DFT results

| Crystal | Method | Remark | Result |
|---|---|---|---|
| Pnma TiSi(210) on Pnma Ca2Sn(100) | r²SCAN+rVV10 | this method failed a lab check: work of separation | W_sep 1.29 J/m2 |
| Nb3Al/HfO2 gate stack | r²SCAN with HSE06 band edges | a learned potential made the glass; doubtful | p-type barrier height 4.171 eV |